{"formula": "Si on Ga's site in free-standing monolayer GaS", "xc": "HSE", "remark": "a lower bound, as the guest's own compounds aren't counted; not checked against measurements", "formation energy at q = 0 under gallium-rich conditions with diamond-cubic silicon as the Si source [eV]": 2.12, "formation energy at q = 0 under sulfur-rich conditions with diamond-cubic silicon as the Si source [eV]": 0.57}
{"formula": "N on S's site in free-standing monolayer 2H-MoS2", "xc": "HSE", "remark": "a lower bound, as the guest's own compounds aren't counted; not checked against measurements", "E_form of the neutral defect, Mo-rich, N reference: N₂ gas [eV]": 0.81, "E_form of the neutral defect, S-rich, N reference: N₂ gas [eV]": 2.27}
{"formula": "Nb_Ti point defect in suspended monolayer TiS₃", "xc": "rev-vdW-DF2", "remark": "not checked against measurements", "formation energy when neutral (from bcc Nb and hcp Ti) [eV]": 0.65}
{"formula": "I_S point defect in suspended monolayer 1T-SnS₂", "xc": "rev-vdW-DF2", "remark": "a carrier spreads over the cell; not checked against measurements", "E_form of the neutral defect relative to elemental solid I and α-S [eV]": 0.60}
{"formula": "S adatom on freestanding monolayer 1T-ZrS₂", "xc": "rev-vdW-DF2", "remark": "not checked against measurements", "ΔH_f for q = 0 with α-S as the reservoir [eV]": 0.60, "zero-charge formation energy in Zr-rich growth conditions [eV]": 2.95, "zero-charge formation energy in S-rich growth conditions [eV]": 0.60}
{"formula": "As_B defect in a freestanding h-BN monolayer", "xc": "HSE", "remark": "depends on the cell's size; a lower bound, as the guest's own compounds aren't counted; not checked against measurements", "E_f(q = 0), B-rich, μ_As = μ(solid As) [eV]": 4.04, "E_f(q = 0), N-rich, μ_As = μ(solid As) [eV]": 1.37}
{"formula": "F_S point defect in suspended monolayer 1T-HfS₂", "xc": "r2SCAN+rVV10", "remark": "depends on the cell's size; a lower bound, as the guest's own compounds aren't counted; not checked against measurements", "E_form of the neutral defect, Hf-rich, F reference: F₂ gas [eV]": -4.61, "E_form of the neutral defect, S-rich, F reference: F₂ gas [eV]": -2.00}
{"formula": "Se-substitutional As in freestanding ML 2H-WSe₂", "xc": "HSE", "remark": "depends on the cell's size; a lower bound, as the guest's own compounds aren't counted; not checked against measurements", "E_f(q = 0), W-rich, μ_As = μ(solid As) [eV]": 0.87, "E_f(q = 0), Se-rich, μ_As = μ(solid As) [eV]": 1.84}
{"formula": "adatom of W on free-standing monolayer WS2 (2H) under 2% biaxial compression", "xc": "r2SCAN+rVV10", "remark": "the same atoms are lower as another defect; not checked against measurements", "neutral-state formation energy with body-centred cubic tungsten as the reference phase [eV]": 7.00, "zero-charge formation energy in W-rich growth conditions [eV]": 7.00, "zero-charge formation energy in S-rich growth conditions [eV]": 9.51}
{"formula": "intralayer Mo interstitial in free-standing monolayer 2H-MoSe₂", "xc": "rev-vdW-DF2", "remark": "the same atoms are lower as another defect; not checked against measurements", "neutral-state formation energy with body-centred cubic molybdenum as the reference phase [eV]": 4.59, "zero-charge formation energy in Mo-rich growth conditions [eV]": 4.59, "zero-charge formation energy in Se-rich growth conditions [eV]": 6.43}
{"formula": "Si_Mo point defect in suspended monolayer MoSi₂N₄", "xc": "rev-vdW-DF2", "remark": "not checked against measurements", "formation energy when neutral (from diamond-structure Si and bcc Mo) [eV]": 4.36}
{"formula": "W-substitutional Mo in freestanding ML 2H-WTe₂", "xc": "r2SCAN+rVV10", "remark": "not checked against measurements", "E_f(q=0), references bcc Mo and bcc W [eV]": -0.68}
{"formula": "C on Te's site in free-standing monolayer 2H-MoTe2", "xc": "r2SCAN+rVV10", "remark": "a lower bound, as the guest's own compounds aren't counted; not checked against measurements", "formation energy in the neutral charge state in the Mo-rich limit, with C referenced to graphite [eV]": 2.16, "formation energy in the neutral charge state in the Te-rich limit, with C referenced to graphite [eV]": 2.49}
{"formula": "Ge_Se point defect in suspended monolayer 1T-PtSe₂", "xc": "r2SCAN+rVV10", "remark": "not checked against measurements", "formation energy when neutral (from diamond-structure Ge and solid Se) [eV]": 1.30}
{"formula": "Au adatom on the S side of free-standing monolayer Janus 2H-MoSSe", "xc": "r2SCAN+rVV10", "remark": "not checked against measurements", "neutral defect formation energy referenced to fcc Au [eV]": 2.74}
{"formula": "free-standing ML InSe containing one (O₂)_Se center", "xc": "rev-vdW-DF2", "remark": "not checked against measurements", "neutral defect formation energy referenced to O₂ gas and solid Se [eV]": -2.92}